r2SCAN ΔSCF gives an In atom (with a share of the trapped electrons; neighbours O at 2.13, 2.17, 2.21 and 2.27 Å; nearest metal In at 2.76 Å; 2.05 Å from the defect) at an O vacancy (charge 0; the missing O was bonded to 4 In; nearest metals In at 2.0 Å, In at 2.1 Å, In at 2.5 Å, In at 2.5 Å and Ga at 3.5 Å) in amorphous InGaZnO4 of low density (5.53 g/cm³) (remark: not checked against measurements; a learned potential made the glass) an In 3d XPS binding energy shift vs. the mean over In atoms in the defect-free film of -0.05 eV.